DFT results

1. F at the Σ = 9 (221)[11̄0] symmetric tilt grain boundary in fcc Cu, substitutional solute on the Cu site, 5.21 atoms nm⁻²: PBEsol + Landauer transport (remark: the same calculation in r2SCAN missed its lab check on pure metals' clean boundaries; the solute changed the boundary's structure) specific resistance added to the clean boundary's 0.5 fΩ m², specific resistance 0.746 fΩ m², mean electron reflection probability 46.0 %, Landauer conductance per area 0.6166 ×10¹⁵ S/m²
2. an O vacancy in a stack of amorphous Al2O3 between W(110) electrodes, 3.7 Å from the electrode's outer plane at interface 1, in the amorphous Al2O3, at a site bonded to 3 Al, 8.8×10¹³ per cm²: LAK (remark: one site in one model; not checked against measurements) formation energy at the electrode's Fermi level (against O2 molecules) 6.56 eV, scavenging energy to move this site's O into the electrode (negative if favourable) (between the electrode's inner atoms) 7.29 eV
3. α-gallia, Sb substitutional on Ga, q = +2, defect density 1×10²⁰ cm⁻³, without phonon-carrier scattering, orientational average: HSE06 (partly with r2SCAN force constants) + T-matrix and Boltzmann transport (remark: the same calculation in r2SCAN missed its lab check on dopants that give free carriers; the defect's scattering is probably a little low) reduction of the lattice thermal conductivity at 300 K 6.2 %, added thermal resistivity at 300 K 4.5 m K/kW
4. CuAl2 (space group I4/mcm), randomly placed interstitial N atoms, 6.2 per 100 lattice sites: GGA-PBEsol root-mean-square displacement of the atoms from their lattice sites 0.10 Å, largest principal strain against the perfect crystal at equal volume (in any cell, uncertain by up to 2 points) 2.1 %, mean number of Al neighbors of an interstitial 4
5. cubic cadmium(II) telluride, Fe substitutional on Cd: HSE distance from the Fe atom to its nearest neighbour, Te (charge 0) 2.71 Å, displacement of the Fe atom from the lattice site (charge 0) 0.05 Å
6. hydroxylated monoclinic HfO2(-111), with 2.3 terminal OH and 2.3 bridging OH per nm², surface Hf atom (bonded to 6 O, and to N of the adsorbate; 1.8 Å below the adsorbate-free surface's top heavy atom; one of 2 alike) beside the adsorbed product of the step O-Hf(NMe2)3* + O3 → O-Hf(NMe2)2(NMeCH2-OOOH)* (earlier: Hf(NMe2)4 binds at O-H and loses NMe2 as HNMe2), coverage 0.76 per nm²: r2SCAN on r2SCAN+rVV10 geometries (remark: the product may have lower forms) Bader charge of Hf (ground state) 2.65 e, Bader charge of Hf (with the core hole, counting its charge) 2.77 e
7. β-Si3N4(0001) with 6.0 NH2 and 6.0 NH per nm², reaction N-H* + HfCp(NMe2)3 → N-Hf(C5H5)(NMe2)2* + HNMe2 (first ligand exchange), 1.50 nm² cell: RPBE//r2SCAN+rVV10 (remark: not checked against measurements; includes a rearrangement after desorption) desorption energy of the gaseous product -1.76 eV
8. amorphous SiO₂ with 4.1×10¹⁴ OH/cm², HfCl4 adsorbed on a full inhibitor layer of 2,2,6,6-tetramethyl-3,5-heptanedione (enol) (bound by Hthd + OH* → C11H19O2* + H2O; 1.4 per nm²), 1.45 nm² slab cell, gas phase at 10 Pa: transition-state theory on ωB97M-V//r2SCAN+rVV10 (remark: not checked against measurements; one patch of a glass that a learned potential made; the reference layer relaxed to a lower form; the slab has a lower form; with estimated vibrations) log10 of the equilibrium fractional coverage by the intact molecule, ignoring reactions (250 °C) -3.3